Calculated properties

FeCo2Pt in P4/mmm
functional: DFT-PBEsol
density of electronic states g(E) within roughly 0.4 eV on either side of the Fermi level: 1.052 states/eV per atom
degree of spin polarisation around E_F: -38.95 %
Hill-averaged shear modulus G_H: 111.8 GPa
VRH-averaged elastic modulus E: 288.1 GPa
C11: 318.5 GPa
C12: 184.5 GPa

HfZrSbAs in P63mc, tantalum-for-zirconium substitution, 1/8 substitution
functional: r2SCAN+SOC
density of electronic states g(E) within roughly 0.4 eV on either side of the Fermi level: 0.286 states/eV per atom

Ni5AgIn9 in P31m, neutral antisite indium on the nickel sublattice (next to 8 In and 3 Ni), 30-atom host supercell
functional: DFT (LDA)
density of electronic states g(E) within roughly 0.4 eV on either side of the Fermi level: 0.301 states/eV per atom

CrSnS2 in P-1, nitrogen-for-sulfur substitution, 1/16 substitution
functional: DFT-PBEsol
density of electronic states g(E) within roughly 0.4 eV on either side of the Fermi level: 0.431 states/eV per atom
degree of spin polarisation around E_F: 2.31 %
total spin magnetic moment of the cell: 0.382 Bohr magnetons
maximum site-projected spin moment: 1.922 Bohr magnetons